We ran r2SCAN+U+rVV10 on Br1 Cl6 Cs2 Mo1 (space group P-1) and found that its magnetization is 0.037 T.